Calculated properties

Compound; Symmetry; System; Method; Remark; Result
dissociation of adsorbed CH3CCH into adsorbed CH2CCH and H on the Hf/N-terminated HfN(100) surface; -; -; harmonic transition-state theory on r2SCAN+rVV10//rev-vdW-DF2; the same calculation in rev-vdW-DF2 missed its lab check on barriers; "decadic logarithm of the forward rate coefficient in s⁻¹ at 200 °C 2.6; decadic logarithm of the forward rate coefficient in s⁻¹ at 300 °C 4.3; decadic logarithm of the forward rate coefficient in s⁻¹ at 400 °C 5.5; log10 of the reverse rate constant in s⁻¹ at 300 °C, per site at unit coverages 0.1; log10 of the probability of reaction per surface impingement from the gas at 300 °C 0.0"
α-cristobalite SiO2(101) with 4.9 single silanols per nm²; -; "reaction O-Sb(OEt)2* + H2O → O-Sb(OH)(OEt)* + EtOH (co-reactant's ligand exchange; following O-H* + Sb(OEt)3 → O-Sb(OEt)2* + EtOH; the grafted Sb is bonded to one O of the surface), 1.63 nm² cell"; transition-state theory on ωB97M-V//r2SCAN+rVV10; "r2SCAN+rVV10 missed its lab check on barriers; the products lie above the transition state"; "log₁₀ of the first-order rate constant for reaction from the adsorbed state, in s⁻¹, at 300 °C 4.6; log₁₀ of the first-order rate constant for reaction from the adsorbed state, in s⁻¹, at 400 °C 5.8"
rock-salt PbSe; Fm-3m; Sn on Pb's site, with the pure elements as reservoirs; rev-vdW-DF2 with HSE06 band edges; not checked against measurements; "defect formation energy with EF halfway between the VBM and CBM 0.19 eV; equilibrium charge state for a mid-gap Fermi level 0.00 e"
ordered Hf0.5Zr0.5O2; No. 2; cadmium-on-zirconium substitution, an ordered alloy, with the pure elements as reservoirs; r2SCAN with HSE06 band edges; not checked against measurements; "defect formation energy with EF halfway between the VBM and CBM 8.17 eV; equilibrium charge state for a mid-gap Fermi level -2 e"